DFT results

[DFT (PBEsol)] hydroxylated monoclinic HfO2(-111), with 2.3 terminal OH and 2.3 bridging OH per nm², band of the antisymmetric Al-C stretch of CH2 bonded to Al and C (mixed with the bend of OH bonded to Al and Hf; one mode per cell) at the reacting site after the step O-H* + AlEt3 → O-AlEt2* + C2H6, 1.3 nm² cell (remark: such values missed their lab check in r2SCAN+rVV10; the product may have lower forms): harmonic wavenumber = 628 cm-1
[rev-vdW-DF2//r2SCAN+rVV10] hydroxylated bixbyite In2O3(111) with 3.4 bridging OH per nm², etch step *In + *OH + HF(g) + NH3(g) → *In-F + H2O(g) + NH3(g) (HF turning OH into H2O, with NH3 as the proton's relay), simulation cell of 1.78 nm² (remark: not checked against measurements; a better way to the gas may need less; includes a rearrangement after desorption): desorption energy of both gaseous products = 1.68 eV
[r2SCAN on HSE06 geometries] hafnon (hafnium silicate), Hf-site La neighboring Hf-site La, charge 0, spin 1, about C1 symmetry, nucleus: Hf with 8 O at 2.03 to 2.30 Å, 2.09 Å from the atom with the most spin (remark: the defect's images may have set the spin's place): net spin on the atom (in its Voronoi cell) = -0.011 electrons
[r2SCAN molecular dynamics] rearranged a-Si3N4 + F + NH system, one impact of a neutral 15 eV Ar atom, perpendicular incidence, impact site 0.1 Å from the centre of the largest hollow among the top atoms, path missing H (1.7 Å below the top) by 0.24 Å and N (2.5 Å below the top) by 0.37 Å, slab temperature 0 K, depth origin at the host's highest atom, increasing downward (remark: the total energy wasn't well conserved; one trajectory, not a mean; a learned potential made the glass): kinetic energy of the projectile (at 57.1 fs) = 1.43 eV, kinetic energy of the projectile (at 79.5 fs) = 2.18 eV, kinetic energy of the projectile (at 117.5 fs) = 1.24 eV, kinetic energy of the projectile (at 172.4 fs) = 1.36 eV, kinetic energy of the projectile (at 195 fs) = 1.59 eV, kinetic energy of the projectile (at 237.7 fs) = 1.69 eV